When TiMoGe2Si2 (space group #22) is calculated with r²SCAN+SOC, the formation energy from the elements is -0.30 eV atom⁻¹.
When LaSc3As4S4 (space group Pm) is calculated with MACE-MPA-0 (machine-learned potential), the lowest zone-center optical phonon frequency (negative if imaginary) is 63.21 1/cm.
When TmCuGe (space group #186) is calculated with SCAN+rVV10, the calculated energy band gap is 0.00 eV.
We ran LDA on MgTi4Co5 (space group #123) (remark: doubtful) and found that its net magnetic moment μ is 0.00 μ_B/atom.
We ran GGA-PBEsol on CoNi5Si3 (space group I-4m2) (on the lattice of CoPt5Si3) and found that its average nearest-neighbor distance is 2.412 Å and its average first-shell bond length around the Ni site is 2.633 Å.
We ran HSE06@PBE on RbGaHf2O6 (space group #123) (at 5 GPa) and found that its calculated energy band gap is 3.37 eV.
We ran evGW0@r²SCAN on ScBiO4 (space group #65) and found that its calculated E_g^dir is 2.102 eV and its 50th-percentile optical transition energy is 8.467 eV.
When Al8C2S7O (space group #8) is calculated with GGA-PBEsol, the mean atomic volume is 18.3 Å^3/atom.
We ran HSE on Tl2PdF3I (space group Amm2) (on the lattice of Cs2PdF3I) and found that its average nearest-neighbor distance is 2.336 Å and its average distance from the Tl site to its 6 nearest neighbors is 3.102 Å.
When rhombohedral double perovskite Ba2BiTaO6 (at 6 GPa) is calculated with rev-vdW-DF2 (remark: doubtful), the harmonic average of the effective mass of holes over crystal directions is 0.405 m_e.
We ran rVV10 on Na5AuAs2 (space group #166) and found that its calculated energy band gap is 0.36 eV.
When MgTe (space group F-43m) (-3% uniaxial strain along [111]) is calculated with r²SCAN, the threshold energy for strong absorption (10 per micrometer) is 4.080 eV, the spectral reflectance at 589 nm is 17.50 %, the RI at 589 nm is 2.438, the k at 589 nm is 0.000, the RI at 193 nm is 2.225 and the k at 193 nm is 2.135.